Compound & Symmetry & Functional & m$_e$* [m0] \\
\hline
Zn$_2$Cd$_3$Te$_5$ & I$\bar{4}$m2, tetragonal & r2SCAN+D3(BJ) & 0.10 \\